Simulation summary

- NH2(ads) on (CH3)3CN-precovered Mo(321) with a (CH3)3CN areal density of 3.0 × 10^14 cm⁻², slab area 1.67 × 10⁻¹⁴ cm² per cell: r2SCAN+rVV10//rev-vdW-DF2 (remark: the same calculation in rev-vdW-DF2 missed its lab check on clean surfaces; the layer has a lower arrangement that the search missed; the search may have missed a lower arrangement of the layer) ΔEf [NH3(g)/H2(g) reference] -1.68 eV
- interstitial O in non-crystalline In-Zn oxide of metal ratio In:Zn = 1:3, site in which it sits as a peroxide ion with charge 0, one O having Zn neighbours at 1.98, 2.00 Å and the other Zn at 1.99 Å plus In at 2.14 Å, Fermi level at E_CBM, μ_O = ½E_tot(O2): HSE06 (remark: a learned potential made the glass; not checked against measurements, and a related check on crystals missed; a single hole may be bound too weakly; one site in one model; includes a lasting rearrangement of the glass) formation energy of the defect in the -1 charge state 0.80 eV
- Ni adatom on Si-terminated NiSi2(111) at an Si precoverage of 10.4 nm⁻², slab area 1.15 × 10⁻¹⁴ cm² per cell: RPBE//rev-vdW-DF2 (remark: the same calculation in rev-vdW-DF2 missed its lab check on clean surfaces) formation energy with respect to Ni(s) -0.26 eV, coverage-induced change in adsorption energy from the clean surface (positive if weaker) 0.14 eV
- interstitial H near the interface of SiO2 on relaxed Si0.25Ge0.75(001), 1.2 Å into the amorphous SiO2 from interface 2, bonded to 1 Ge at charge +1, bonded to 1 Si at charge -1, Fermi level at the VBM of Si0.25Ge0.75, against H2 molecules: HSE06 (remark: one site in one model; not checked against measurements) formation energy, charge state +1 1.06 eV
- HCOO adsorbed on Ru(0001) precovered with 1.9 (MeCp) per nm², 1.59 nm² cell: rev-vdW-DF2 (remark: this method missed its lab check on clean surfaces) formation energy taking H2O(g), CH4(g) and H2(g) as reference states 0.43 eV
- CH3N on the Al-terminated (100) surface of NiAl: RPBE//rev-vdW-DF2 (remark: the same calculation in rev-vdW-DF2 missed its lab check) formation energy taking CH4(g), NH3(g) and H2(g) as reference states 0.66 eV
- an O vacancy near the interface of orthorhombic HfO2(100) on amorphous SiO2, 5.7 Å into the orthorhombic HfO2 from interface 2, at a site bonded to 3 Hf, Fermi level at the VBM of orthorhombic HfO2, against O2 molecules: r2SCAN (remark: one site in one model; a nearby site is lower; a lower state of another sort isn't counted; not checked against measurements) formation energy, charge state +2 0.73 eV
- atomic H adsorbed on Al/Ir-terminated IrAl(110) precovered with 11.7 H per nm², 1.02 nm² cell: rev-vdW-DF2 (remark: this method missed its lab check on clean surfaces) formation energy E_f with respect to gaseous H2 -0.47 eV, coverage-induced change in adsorption energy from the clean surface (positive if weaker) 0.15 eV
- atomic Si adsorbed on Si-terminated Mo3Si(110) precovered with 17.7 F per nm², slab area 1.35 × 10⁻¹⁴ cm² per cell: RPBE//rev-vdW-DF2 (remark: the same calculation in rev-vdW-DF2 missed its lab check on clean surfaces; the surface itself rearranges; the layer rearranges into a higher form than its reference, and a lower one may exist; an adsorbed state may be short-lived) ΔEf [SiH4(g)/H2(g) reference] 2.71 eV, coverage-induced change in adsorption energy from the clean surface (positive if weaker) 3.00 eV
- NH2 adsorbed on Ir(111) precovered with 1.9 CH2CHCH2 per nm², 1.03 nm² cell: rev-vdW-DF2 (remark: this method missed its lab check on clean surfaces) ΔEf [NH3(g)/H2(g) reference] -0.30 eV, coverage-induced change in adsorption energy from the clean surface (positive if weaker) 0.20 eV
- Hf-site Zn near the a-HfO2/a-InGaZnO4 interface, interface 2, 0.5 Å into amorphous HfO2, O coordination 8, Fermi energy at the top of the a-InGaZnO4 valence band, referenced to hcp Zn and hcp Hf: HISS (remark: one site in one model; a hybrid's energy for a metal is a doubtful reference; not checked against measurements) formation energy, charge state -1 12.32 eV, formation energy, charge state -2 14.54 eV
- Cl on O's site in amorphous In-Zn oxide (In:Zn = 2:1), at an O site originally bonded to Zn at 2.07 Å, Zn at 2.10 Å, In at 2.17 Å, In at 2.32 Å, Fermi level at the conduction band minimum, against ½Cl2 and ½O2: r2SCAN (remark: a learned potential made the glass; not checked against measurements; one site in one model) formation energy of the defect in the +1 charge state 0.27 eV